When a surface Co atom (bonded to 7 Si, and to Hf of the adsorbate; 0.6 Å below the adsorbate-free surface's top heavy atom; one of 3 alike) beside reacted HfCl4 (split into Cl3Hf (on Co and Si) and Cl (on Co and Si)) on uncovered (111) face of CoSi₂ with a terminal silicon–cobalt–silicon trilayer (coverage 0.91 per nm²) is calculated with r2SCAN ΔSCF on r2SCAN+rVV10 geometries (remark: its lab check passed, but had no case like this; its calibration, in a metal, may not carry over; other products may be lower), the Co 2p3/2 XPS peak position on a Fermi-referenced binding-energy scale calibrated with one measured line is 778.43 eV. When a surface Co atom (bonded to 9 Co, and to 2 Si of the adsorbate; 0.1 Å above the adsorbate-free surface's top heavy atom) beside reacted Si2Cl6 (split into Cl3Si2 (on Co) and 3 × Cl (on Co)) on Co(0001) (clean surface) (coverage 1.19 per nm²) is calculated with RPBE ΔSCF on r2SCAN+rVV10 geometries (remark: its lab check passed, but had no case like this; its calibration, in a metal, may not carry over; other products may be lower; about the mean of a spin-split line), the Co 2p3/2 XPS peak position on a Fermi-referenced binding-energy scale calibrated with one measured line is 778.32 eV.